compound; space group; theory; result
tetragonal Ga4 Mg1 Zn4; I4/mmm; DFT (r2SCAN); "perceptual lightness L* 93; CIELAB a* (+ red, − green) -1; CIELAB yellow-blue coordinate b* -2; C* 2"
cubic Ag2 La3 Pd6; Im-3m; DFT (r2SCAN); "minimum Pd–Ag interatomic distance 2.78 angstrom; minimum La–Pd interatomic distance 2.89 angstrom"
monoclinic N3 Ra1 W1; C2/m; hybrid DFT (HSE06); computed E_gap 2.07 eV
BaZn2Al2; I4/mmm; DFT (r2SCAN); "minimum Zn–Al interatomic distance 2.66 angstrom; minimum Ba–Zn interatomic distance 3.39 angstrom"
hexagonal Al6 Ga2 Ir1; P-62m; DFT (r2SCAN); avg. Im ε_inter for λ from 800 to 2500 nm 31
KCu2VBr8; P-1; r2SCAN+rVV10; "electron effective mass for density of states calculations 4.8 m_0; effective conduction band density of states (300 K) 2.7e+20 per cm³; CB1–CB2 separation within the CBM spin channel 0.01 eV; hole mass 7.5 m_0; hole DOS mass mdh 5.4 m_0; effective DOS Nv (T = 300 K) 3.2e+20 per cm³"
trigonal H6 Ir1 K1 Mg1; P312; r2SCAN shifted to the HSE06 gap; "lowest photon energy with direct absorption coefficient α_dir ≥ 1 μm⁻¹ 4.85 eV; computed optical absorption onset relative to Eg 0.33 eV; lowest photon energy with direct absorption coefficient α_dir ≥ 10 μm⁻¹ 5.74 eV; absorption coefficient at 589 nm from direct transitions 0.00 per μm; theoretical maximum power conversion efficiency of a 0.5 μm thick solar cell from direct absorption 0.0 %"
hexagonal Ag2 Ba1 Mg3; P6/mmm; DFT (r2SCAN); "reflectance (λ = 450 nm) 70 %; reflectance (λ = 550 nm) 74 %; reflectance (λ = 633 nm) 74 %; reflectance (λ = 650 nm) 74 %"
Hf2Pd2Ag; P4/mbm; DFT (r2SCAN); electronic density of states N(EF) with SO coupling 0.67 per eV per atom
CsHgAmSe3; Cmcm; r2SCAN+rVV10; net spin moment 1.00 Bohr magnetons per atom
monoclinic Nb1 O4 Tl1; P2/c; DFT (r2SCAN); "minimum Nb–O interatomic distance 1.88 angstrom; minimum Tl–O interatomic distance 2.19 angstrom"
TbRh3C; Pm-3m; DFT (r2SCAN); "ħω_p (intraband, unscreened) 2.19 eV; ħω of the lowest plasmon 7.70 eV; fraction of incident sunlight absorbed by an opaque specimen 48 %; light transmittance τv of a 10 nm layer 16 %; avg. Im ε_inter for λ from 800 to 2500 nm 23"
triclinic Ag2 Au1 Cl8 Ir1; P-1; hybrid DFT (HSE06); "computed minimum direct energy gap 1.00 eV; computed band gap including spin-orbit coupling 0.75 eV; computed SOC-corrected minimum direct gap 0.88 eV"
monoclinic Al2 O1 P2 Rb2; C2/m; DFT (r2SCAN); "conduction-band effective mass along b 0.18 m_0; effective electron mass along c* 0.82 m_0; electron effective mass along the a axis 1.7 m_0"
monoclinic Ba2 Na3 S6 U1; C2/m; r2SCAN+rVV10; "average net Bader charge per Na atom 0.86 e; average net Bader charge per Ba atom 1.46 e; average net Bader charge per U atom 2.20 e; average net Bader charge per S atom -1.28 e"
In5Ga3; Cmmm; DFT (r2SCAN); "Ga 4p PDOS per atom integrated over occupied states 1.8; EF-referenced center of mass of the occupied Ga 4p partial DOS -4.15 eV"